Calculated properties

Within DFT-r2SCAN, tantalum(III) nitride [#225] (in shear on (001) along [110], other stresses relaxed) (remark: in r2SCAN the structure is unstable, or nearly so, even before it's strained) is found to have a separation of the tantalum–nitrogen neighbours most extended by the load when sheared to 15.8% strain of 2.230 Å, a separation of the tantalum–nitrogen neighbours most extended by the load when sheared to 16.6% strain of 2.234 Å, a separation of the tantalum–nitrogen neighbours most extended by the load when sheared to 17.5% strain of 2.237 Å, a separation of the tantalum–nitrogen neighbours most extended by the load when sheared to 21% strain of 2.253 Å, a separation of the tantalum–nitrogen neighbours most extended by the load when sheared to 24.5% strain of 2.272 Å and a separation of the tantalum–nitrogen neighbours most extended by the load when sheared to 28% strain of 2.295 Å.